Within HSE06 on r2SCAN geometries, an In atom (neighbours O at 2.05, 2.11, 2.12, 2.15 and 2.28 Å; nearest metal Ga at 3.01 Å; 2.59 Å from the defect) at an O vacancy (charge +1; the missing O was bonded to 3 In and 1 Ga; nearest metals Ga at 1.9 Å, In at 2.3 Å, In at 2.6 Å, In at 2.6 Å and Ga at 3.2 Å) in amorphous phase of In-Ga-Zn-O with 1:4:1 cation stoichiometry (remark: a learned potential made the glass; this form is never the stable one in HSE06) is found to have a N_s↑ − N_s↓ in the atom's PAW sphere of 0.005 electrons, a p-orbital spin population in the atom's PAW sphere of 0.001 electrons and a spin-up minus spin-down d occupation in the atom's PAW sphere of 0.001 electrons.
Within DFT-r2SCAN, an O atom (bonded to 2 In and 2 Zn; 3.17 Å from the defect) at an O vacancy holding one H (charge -1; as H on metal; the missing O was bonded to 2 Ga and 1 Zn; nearest metals Ga at 1.4 Å, Ga at 1.4 Å, Zn at 1.9 Å, Ga at 3.8 Å and In at 3.8 Å) in a-InGaZnO4 (low density, 5.24 g/cc) (remark: such values missed their lab check; a learned potential made the glass; metals trap two of the electrons, and in HSE06 such forms are almost never as stable as charge +1) is found to have a ¹⁷O QCC (C_Q) of 2.36 MHz and an EFG asymmetry parameter η of 0.85.
Within DFT-r2SCAN, zinc blende AlN with B on 8.33% of the cation sites and Lu on 8.33% of the cation sites (stress-free, one quasi-random Al40B4Lu4N48 cell) (remark: not checked against measurements) is found to have an a of 4.373 angstrom.
A surface O atom (bonded to 3 Ru, and to Al of the adsorbate; 0.1 Å above the adsorbate-free surface's top heavy atom) beside intact adsorbed AlEt3 on Ru(0001)-p(2×2)-O (θ = 1/4, hcp sites) (adsorbate coverage of 0.99 per nm²) was studied in PBEsol ΔSCF on r2SCAN+rVV10 geometries (remark: its lab check passed, but had no case like this), where its binding energy E_b of the oxygen 1s level with respect to the Fermi energy after calibration to one experimental line equals 530.96 eV.
Within PBE0-D3(BJ)//ωB97X-D3(BJ), the gas-phase reaction Al(CH3CH(CH3)O)(CH3)2 + Si(OH)(CH3)(OSiH3)2 → Al(OSi(CH3)(OSiH3)2)(CH3CH(CH3)O)(CH3) + CH4 (second reactant: a molecular model of a silanol beside a methyl; surface modeled: a low-k organosilicate) (remark: not checked against measurements; the new group bends back onto the metal, which a surface may not allow) is found to have a molar reaction enthalpy Δ_rH at T = 298 K of -177.3 kJ mol⁻¹.
Within PBE0-D3(BJ)//ωB97X-D3(BJ), gaseous MoCl4(NEtMe) (name: tetrachloro(ethylmethylamido)molybdenum) (remark: not checked against measurements) is found to have a VIE of 8.28 eV, an EA (vertical) of 2.76 eV, an adiabatic electron affinity of 3.43 eV and an anion VDE of 3.61 eV.
Within PBE0-D3(BJ)//ωB97X-D3(BJ), the gas-phase reaction Hf(CH3O)(MeCp)2(CH3) + Si(NH2)4 → Hf(NHSi(NH2)3)(CH3O)(MeCp)(CH3) + MeCpH (second reactant: a molecular model of an amino group; surface modeled: silicon nitride; MeCpH: 1-methylcyclopentadiene) (remark: not checked against measurements; another of the model's groups binds in the highest saddle, which may lie too low) is found to have a singlet TS enthalpy relative to isolated reactants (T = 298 K) of 70.6 kJ mol⁻¹.
monoclinic (P21/c) HfO2 with Ba on 6.25% of the cation sites and Mo on 6.25% of the cation sites (stress-free, one quasi-random Hf28Ba2Mo2O64 cell) was studied in r2SCAN+rVV10, where its mean Born charge of barium equals 2.93 e, its mean Born charge of hafnium equals 5.22 e, its mean Born charge of molybdenum equals 6.57 e and its mean Born charge of oxygen equals -2.58 e.
the isolated neutral Pd–Cs diatomic system (lowest state found, impact parameter b = 0, vs. E_cm) was studied in scalar-relativistic MP2 (remark: not checked against measurements), where its r_min at 3000 eV equals 0.525 angstrom.
Within B2GP-PLYP-D3(BJ)//ωB97X-D3(BJ), gaseous Al2Cl6 (name: aluminium trichloride dimer) is found to have a VIE of 11.55 eV and an adiabatic IP of 10.92 eV.
An In atom (bonded to 5 O; 3.91 Å from the defect) at an O vacancy holding one H (charge +1; as H on metal; the missing O was bonded to 1 In and 2 Ga; nearest metals Ga at 2.1 Å, Ga at 2.5 Å, In at 3.1 Å, Ga at 3.2 Å and Ga at 3.6 Å) in amorphous In-Ga oxide (In:Ga = 2:1) was studied in LAK on r2SCAN geometries (remark: such values missed their lab check, which had only other elements; a learned potential made the glass), where its nuclear quadrupole interaction constant C_Q(¹¹⁵In) equals 210 MHz.
The reaction Zn(CH3)* + Cl* → Zn vacancy + ZnCl(CH3)(g) at a top Zn atom (originally bonded to 4 Cl) on δ-phase ZnCl2(100) (A = 1.82 nm² per surface cell) was studied in ωB97M-V//r2SCAN+rVV10 (remark: not checked against measurements; a state may be metastable), where its desorption energy of the etching product equals 1.66 eV.
Within PBEsol on r2SCAN+rVV10 geometries, a free-standing Hf0.5Zr0.5O2 slab (parent phase: tetragonal P42/nmc, orientation: (100), cation layers: 8) (uncapped, strained -3% along both in-plane axes, Hf and Zr each occupying every other cation plane, face indexed on a 3.6 × 3.6 × 5.2 Å lattice) (remark: not checked against measurements) is found to have an energy of the equally strained parent crystal relative to the unstrained bulk monoclinic (P21/c) phase of 129.6 meV per cation.
Within DFT-r2SCAN, C_i in monoclinic hafnium dioxide (P2_1/c, #14) (charge +4, C1 symmetry, local vibrational mode: the 3rd highest of 4) (remark: its lab check passed, but had no case like this; the structure may be metastable in r2SCAN) is found to have a harmonic vibrational frequency of 984 cm-1 and a harmonic frequency with ¹³C substituted for ¹²C at the defect C atom of 956 cm-1.
Within RPBE//rev-vdW-DF2, SiHN(CH3)2(ads) → N(CH3)2(ads) + SiH(ads) on ZrSi2(021) (Si termination, axis order c < a < b) (remark: not checked against measurements) is found to have an energy change of the surface reaction, each species adsorbed on its own of -0.45 eV.
Within a collision-limit estimate on ωB97M(2)//PBE0-D3(BJ), the gas-phase reaction TiCl3(SH) → TiCl3 + SH (remark: not checked against measurements) is found to have an upper-bound log10 k(p→∞) at 200 °C, with k in s⁻¹ of -13.4, an upper-bound log10 k(p→∞) at 300 °C, with k in s⁻¹ of -8.1 and an upper-bound log10 k(p→∞) at 400 °C, with k in s⁻¹ of -4.4.
A surface Si atom (bonded to 3 Si, and to O of the adsorbate; 0.4 Å below the adsorbate-free surface's top heavy atom) beside reacted AlMe2(OiPr) (split into C4H10AlO (on Si) and CH3 (on Si)) on bare Si(100), with buckled dimers (p(2×2)) (coverage 0.85 per nm²) was studied in PBEsol ΔSCF on r2SCAN+rVV10 geometries (remark: its lab check passed, but had no case like this; other products may be lower), where its Si 2p3/2 binding energy (referenced to the vacuum level of the adsorbate-free surface, calibrated to one measured line) equals 105.23 eV and its Si 2p3/2 binding energy shift relative to the substrate peak equals 0.89 eV.
Within r2SCAN+rVV10, wurtzite-structure GaN with 16.7% of its cation sites occupied by Lu ((0001) layer under equibiaxial strain of -2%, one Ga40Lu8N48 special quasi-random cell, domain-wall-free polarity inversion through the h-BN-like layered structure) is found to have a V_TS per cation of 24.49 Å3, a lattice parameter ratio c/a of the transition-state structure of 1.726 and a theoretical band gap E_g (at the transition state) of 2.13 eV.
An S atom (in C6H5S; bonded to C, and to Zr of the surface; accepting an H bond from O) of reacted PhSH (split into C6H5S (on Zr) and H (on O)) on hydroxylated monoclinic ZrO2(-111), with 4.5 bridging OH per nm² (coverage 0.75 per nm²) was studied in r2SCAN ΔSCF on r2SCAN+rVV10 geometries (remark: its lab check passed, but had no case like this; other products may be lower), where its S 2p3/2 binding energy (referenced to the vacuum level of the adsorbate-free surface, calibrated to one measured line) equals 166.08 eV.
Within r2SCAN on HSE06 geometries, a nearest-neighbor H_i–V_N pair in hexagonal gallium mononitride (charge +1, spin 1/2, about Cs symmetry, nucleus: Ga with 3 N at 1.91 to 1.95 Å, with the most spin, mean of 2 alike) (remark: this charge is never the stable one) is found to have a ⁶⁹Ga quadrupole coupling constant of 49.8 MHz and a Voronoi spin population of the atom of 0.216 electrons.
Within r2SCAN+rVV10, the etch step (*Ge)(*GeH)(*Si)Si(OH) + HF(g) + H2O(g) → (*GeH)(*Si)SiF(OH) + *GeH + H2O(g) (HF breaking the Si-Ge back bond, with H2O as the proton's relay) on Si0.5Ge0.5(100) fully covered by OH–Si–Ge–H dimers, with the adsorbates on alternating sides of the row (reactant geometry at Si: r(Si–O) = 1.66, r(Si–Si) = 2.36, r(Si–Ge) = 2.39 and 2.47 Å, scissile bond 2.39 Å, A_cell = 1.22 nm²) (remark: one random arrangement of the alloy) is found to have a d(Si–F) of the new bond in the product of 1.61 angstrom and a d(Ge–H) of the new bond in the product of 1.54 angstrom.
a reaction intermediate of SiF4 + AlH(CH3)2 → SiHF3 + Al(CH3)2F (ligand exchange, gas phase) (S = 0, new bonds formed and old bonds not yet broken) was studied in r2SCAN-D4//ωB97X-D3(BJ) (remark: not checked against measurements), where its H(298 K) − ΣH(free reactants, 298 K) equals -30.8 kJ mol⁻¹.
Within r2SCAN+rVV10//rev-vdW-DF2, HN(CH3)2 adsorbed on Si-terminated Mo5Si3(110) (remark: the same calculation in rev-vdW-DF2 missed its lab check on binding energies) is found to have a harmonic Gibbs free energy of adsorption at 10 Pa and 200 °C of 0.15 eV, a harmonic Gibbs free energy of adsorption at 10 Pa and 300 °C of 0.41 eV and a harmonic Gibbs free energy of adsorption at 10 Pa and 400 °C of 0.67 eV.
Within CCSD(T)//ωB97X-D3(BJ), Br⁻ production by DEA to gas-phase AlF2Br with AlF2 as the neutral fragment (remark: not checked against measurements) is found to have a minimum energy thermochemically required for the reaction at 0 K of 1.02 eV.
the reaction [Sn(OH)4(H2O)2] + HSO4⁻ + H⁺ ⇌ [Sn(SO4)(OH)2(H2O)3] + H2O in aqueous solution (ligand, in any protonation state: sulfate) was studied in r2SCAN-D4/SMD//B3LYP-D4 with no outer waters and a literature proton hydration energy (remark: not checked against measurements, and ωB97M-V/SMD's mean absolute error on binding constants is 8.1 log units), where its log K at 25 °C equals 4.7.
C_i migration in titanium (P6_3/mmc, #194) was studied in PBEsol on rescaled r2SCAN geometries (remark: the same calculation in r2SCAN missed its lab check on diffusivities), where its migration energy E_m within the (001) plane excluding ZPE equals 1.74 eV and its E_m in the (001) plane (incl. r2SCAN ZPE) equals 1.70 eV.
Within B2GP-PLYP-D3(BJ)//ωB97X-D3(BJ), the gas-phase ion-pair formation e⁻ + IrH(PF3)2 → IrH(PF3)⁺ + PF3⁻ + e⁻ (remark: not checked against measurements) is found to have a minimum energy thermochemically required for the reaction at 0 K of 10.50 eV.
two H trapped at one O vacancy in amorphous In–Zn–O with an In:Zn cation ratio of 1:5 was studied in DD-PBE0 (remark: a learned potential made the glass; not checked against measurements; a larger cell would probably lower r2SCAN's barrier at most sites), where its SD across sites of the lowest single-hop E_a (2 M–H → M–H + OH, charge state 0) equals 0.36 eV.
Within r2SCAN-D4/SMD//B3LYP-D4, the rupture of the Si–N linkage of Si(OH)3-NH2, a molecular model of silicon nitride, by HF together with H3PO4 in aqueous medium (explicit solvation by 3 extra waters, 1 molar etchant in preassociated form, associative channel) (remark: this method missed its lab check) is found to have a Gibbs energy change ΔG for forming the prereaction complex from the separated reactants at 25 °C of -18.5 kJ mol⁻¹, a ΔG‡(TS1) vs. separated reactants (Si–F formation + H transfer, 25 °C) of -10.8 kJ mol⁻¹, a ΔG(INT) vs. separated reactants (adduct, 25 °C) of -53.6 kJ mol⁻¹, a Gibbs free energy change ΔG on going from the separated reactants to the second TS (Si–N scission) at 25 °C of -27.1 kJ mol⁻¹ and a ΔG(separated reactants → product complex) at 25 °C of -89.8 kJ mol⁻¹.
O vacancy with added N near the amorphous SiO2/amorphous InGaZnO4 interface (model 2) (distance from interface 2 into the amorphous InGaZnO4: 1.3 Å) was studied in DFT-HSE06 (remark: one site in one model; a lower structure may be missing; includes a wider rearrangement of the stack; not checked against measurements), where its binding energy with respect to atomic N (positive = exothermic binding), q = +2 → +2 equals 2.61 eV, its energy released on binding a free N atom, with the Fermi level at mid-gap of amorphous InGaZnO4 equals 2.88 eV and its nitrogen binding energy (positive when bound, relative to the free atom) for E_F at the bottom of the conduction band of amorphous InGaZnO4 equals 4.13 eV.
Within r2SCAN+rVV10, the reaction O-H* + MoO2Br2 → O-MoO2Br* + HBr on Cu2O(100) with a bridging OH density of 5.6 nm⁻², as a model of the native oxide on Cu (slab cell with a surface area of 1.43 nm²) (remark: this method missed its lab check on barriers; an electron probably moves on adsorption; the path was followed in a higher electronic state) is found to have an activation energy from the adsorbed state of 0.85 eV.
polar o-HfO2 (Pca21) with 12.5% Al on the cation sublattice in adjacent-site clusters and 3.12% compensating vacancies on the O sublattice (zero stress, Hf28Al4O62 supercell, single domain, axis 1 ∥ long axis, axis 3 ∥ P (fluorite reference)) was studied in r2SCAN+rVV10 (remark: not checked against measurements), where its piezoelectric strain coefficient d33 equals -3.0 pm/V, its piezoelectric strain coefficient d31 equals -3.4 pm/V, its piezoelectric strain coefficient d32 equals -0.7 pm/V, its piezoelectric strain coefficient d15 equals -3.7 pm/V, its piezoelectric strain coefficient d24 equals 5.1 pm/V and its d33,f piezo coefficient of a clamped thin film (c-axis direction) equals -4.03 pm/V.